{"formula": "amorphous mixed oxide of indium, gallium and zinc in the atomic proportions 3:1:2", "case": "O atom (bonded to 3 In and 1 Ga; 3.04 Å from the defect) at interstitial H (charge -1; as H on metal; nearest metals In at 1.8 Å, Zn at 1.8 Å, In at 2.8 Å, Zn at 2.8 Å and Zn at 3.0 Å)", "xc": "DFT (r2SCAN)", "remark": "such values missed their lab check; a learned potential made the glass; usually not the lowest form at this charge; includes a lasting rearrangement of the glass", "¹⁷O quadrupolar coupling constant C_Q [MHz]": 3.48, "EFG asymmetry parameter η": 0.15}
{"formula": "heavily nitrogen-doped SiGe (F-43m, 1.5×10²¹ dopant atoms/cm³ on 6.25% of the silicon sites)", "case": "ordered alloy, periodic array of neutral dopants, at the undoped r2SCAN lattice, no spin-orbit coupling", "xc": "HSE06 on r²SCAN geometries", "remark": "not checked against measurements; its carriers are neither clearly free nor bound", "calculated mean energy of the in-gap dopant band (minority spin, VBM = 0) [eV]": 0.86, "calculated E_bottom(in-gap impurity band, minority spin) − E_VBM [eV]": 0.29, "calculated top of the minority-spin in-gap impurity band relative to the VBM [eV]": 1.07, "band filling of the minority-spin impurity states in the gap [%]": 26, "degree of localisation on N of the minority-spin impurity band in the gap [%]": 12, "contribution from the neighbours of N to the impurity band in the band gap (minority spin) [%]": 35}
{"formula": "amorphous mixed oxide of indium, gallium and zinc in the atomic proportions 4:2:3", "case": "O atom (bonded to 1 In, 1 Ga and 1 Zn at 1.83 to 2.02 Å), defect-free, quenched sample 2", "xc": "LAK on r²SCAN geometries", "remark": "such values missed their lab check; a learned potential made the glass", "¹⁷O quadrupolar coupling constant C_Q [MHz]": 4.47}
{"formula": "bare W(110)", "case": "N atom (bonded to 2 C and Hf) of intact adsorbed Hf(NMe2)4, coverage 0.88 per nm²", "xc": "PBEsol ΔSCF on r²SCAN+rVV10 geometries", "remark": "its lab check passed, but had no case like this; at best metastable, as a reacted form is lower; the hole is probably overscreened in this small cell; a charge-transfer final state, so the main line may lie higher", "EB(N 1s) (EF = 0, calibrated to one experimental line) [eV]": 398.37}
{"formula": "CsCl-type RhAl(110) with 8 F/nm² at its interface with another CsCl-type RhAl(110)", "case": "listed from the bottom up, close-packed rows parallel", "xc": "PBEsol + Landauer transport", "remark": "the same calculation in r2SCAN missed its lab check on sharp joins of pure metals; an idealized interface; a lower structure may exist", "resistance-area product [fΩ m²]": 4.80, "R̄ [%]": 66.9, "ballistic Landauer conductance per unit area [×10¹⁵ S/m²]": 0.1393}
{"formula": "4H-SiC", "sg": "P63mc", "case": "Li on C's site, 4H polytype, quasi-cubic (k) C site, charge -1, Li relaxed off the site, like an interstitial beside a vacancy", "xc": "DFT (r2SCAN)", "minimum principal value of the onsite force-constant tensor Φii of the lithium atom [eV/Å²]": 5.9, "on-site force constant of Li along the intermediate principal axis [eV/Å²]": 11.8, "maximum principal value of the onsite force-constant tensor Φii of the lithium atom [eV/Å²]": 11.8}
{"formula": "the reaction Ru(EtCp)2* + O* → Ru(cyclo[C(CHCH3)CHCHCHCH])(EtCp)* + OH* on Ru(0001)", "xc": "harmonic transition-state theory on optB88-vdW//rev-vdW-DF2", "remark": "the same calculation in rev-vdW-DF2 missed its lab check on barriers; no saddle, and the path may rise further", "log10 of the forward rate constant in s⁻¹ at 200 °C, per site at unit coverages": -1.5, "log10 of the forward rate constant in s⁻¹ at 300 °C, per site at unit coverages": 1.0, "log10 of the forward rate constant in s⁻¹ at 400 °C, per site at unit coverages": 2.8, "log10(k_rev/s⁻¹) at 300 °C, per site at unit coverages": -9.4}
{"formula": "gaseous TeCl4", "case": "name: tellurium tetrachloride", "xc": "ωB97X-D3(BJ)", "q_Hirshfeld(Te) [e]": 0.63, "least positive Hirshfeld charge at a single Cl center [e]": -0.25, "maximum Hirshfeld partial charge among the Cl atoms [e]": -0.06}
{"formula": "amorphous mixed oxide of indium, gallium and zinc in the atomic proportions 1:3:6", "case": "Zn atom (bonded to 3 O and 1 H; to 4 O without the defect; 1.77 Å from the defect) at an O vacancy holding one H (charge -1; as H on metal; the missing O was bonded to 1 In, 1 Ga and 2 Zn; nearest metals Ga at 1.9 Å, Zn at 2.0 Å, Zn at 2.3 Å, In at 2.9 Å and Zn at 3.5 Å)", "xc": "HSE06 on r²SCAN geometries", "remark": "such values missed their lab check; a learned potential made the glass; it may ionize in a larger cell; metals trap two of the electrons, and in HSE06 such forms are almost never as stable as charge +1", "zinc-67 quadrupolar coupling C_Q [MHz]": -27.9}
{"formula": "hexagonal scandium (Sc)", "sg": "P6_3/mmc", "case": "glide on (11-22) with slip vector 1/3[-1-123]", "xc": "PBEsol on r²SCAN geometries", "remark": "not checked against measurements", "unstable stacking energy, atoms relaxed laterally as well as along the fault normal [mJ/m²]": 683}
{"formula": "CH3 adlayer on the Rh(211) surface", "case": "1.07 nm² cell", "xc": "rev-vdW-DF2", "remark": "at best metastable in rev-vdW-DF2", "mean adsorption energy per adsorbate at 11.2 per nm² (negative values mean binding) [eV]": -1.70}
{"formula": "one adsorbed Re atom at an A-type step (square, {100}-like step face) on Re(0001)", "xc": "RPBE", "E_step − E_terrace (adatom at the lower step edge) [eV]": -1.008}